Calculated properties

Mg2TiSiN4 (space group No. 31), phosphorus on the nitrogen site (PN) (site 1 of 3), 1 out of 16 by PBEsol -> substitutional energy 3.30 eV
SrBiNO5 (space group No. 1), antimony on the bismuth site (SbBi), 1 out of 4 by vdW-DF2 (remark: doubtful: it includes the strain energy of another functional's geometry) -> substitutional energy -0.41 eV
tetragonal PbTiO3 (space group P4mm), Re substituting for Pb, 1 in 8 by r²SCAN (remark: doubtful) -> substitutional energy 3.85 eV
δ′-dititanium nitride, fluorine on the nitrogen site (FN), 1 out of 10 by r²SCAN -> substitutional energy 1.09 eV